DFT results

Sn$_{2}$CGe [R3m, #160], -1.5% (10$\bar{1}$0) biaxial strain, out-of-plane dimension fixed | PBE | average nearest-neighbour interatomic distance: 2.329 Å | shortest Ge nearest-neighbour distance: 2.554 Å | longest Ge–neighbour distance in the first coordination sphere: 2.644 Å
CoCuAl$_{2}$ [P4/mmm, #123], P = 5 GPa | PBEsol | relative change in volume ΔV/V$_{0}$: -2.935 %
cubic perovskite SrTiO$_{3}$, -2% (111) biaxial strain | r2SCAN | calculated minimum direct band gap: 2.709 eV [measured: unstrained SrTiO3 (cubic perovskite, Pm-3m): smallest direct gap = 3.75 eV]
Ba$_{2}$TiRuO$_{6}$ [P4/mmm, #123] | PBE | DOS within ~0.2 eV of E$_{F}$: 0.370 states/eV per atom | spin polarisation near the Fermi level: 10.02 % | largest atomic spin magnetic moment: 0.275 Bohr magnetons
Mn$_{3}$PtO [P$\bar{4}$m2, #115], +1.6% [110] uniaxial strain | r2SCAN | unit-cell edge length a: 4.015 Å | c: 4.203 Å | D$_{calc}$: 9.217 g/cm3 | average nearest-neighbour interatomic distance: 2.189 Å | shortest Mn nearest-neighbour distance: 2.010 Å | longest Mn–neighbour distance in the first coordination sphere: 2.103 Å
Li3TaSe2Te2 [F-43m] | PBEsol (remark: doubtful) | electron band mass: 1.47 m_e
Zn$_{3}$SeTe$_{2}$ [P3m1, #156] | Stillinger-Weber (force field) | bulk modulus B: 69 GPa
Hf$_{2}$Zr$_{2}$SnS$_{10}$ [P$\bar{3}$m1, #164], +1.5% (0001) biaxial strain | PBE0@PBE | calculated bandgap energy: 2.47 eV
ZrO2 [P42/nmc], +2.4% biaxial strain in the (001) plane, other dimensions held | CHGNet 0.3.0 (machine-learned potential) | strain-induced change in total energy: 19.50 meV per atom | mean in-plane stress σ$_{∥}$ (positive = tensile): 10.59 GPa
AlB2-type CaSi2 [P6/mmm] | PBEsol (remark: doubtful) | mean Fermi velocity ⟨v$_{F}$⟩: 6.684 10⁵ m/s
HfSnSe2Te2, sheet, +4% uniaxial strain in its plane, at right angles to a shortest lattice vector | PBE | in-plane strain perpendicular to the loading direction: -0.552 %
PbHgSe$_{2}$ [P3m1, #156] | PET-MAD-S 1.6 (machine-learned potential) (remark: without LO-TO splitting) | top zone-centre optical mode: 167 1/cm
Hg2SeTe [Pmmm] | r2SCAN (remark: doubtful) | heat of formation: -0.05 eV per atom
WTiS$_{2}$Te$_{2}$ [P$\bar{6}$m2, #187] | PBE+D3(BJ) | DOS within ~0.2 eV of E$_{F}$: 0.659 states/eV per atom | spin polarisation near the Fermi level: 30.49 % | largest atomic spin magnetic moment: 0.195 Bohr magnetons
In$_{3}$PAsSb [Cm, #8], -1.2% (100) biaxial strain | PBE | strain-induced change in total energy: 2.655 meV per atom | mean in-plane stress σ$_{∥}$ (positive = tensile): -1.151 GPa
ordered Mg$_{0.5}$Zn$_{0.5}$O [P$\bar{4}$m2, #115], -2.4% (110) biaxial strain | PBE+D3(BJ) | orientationally averaged effective hole mass (harmonic average): 0.787 m_e | strain-induced change in total energy: 4.895 meV per atom | mean in-plane stress σ$_{∥}$ (positive = tensile): -2.722 GPa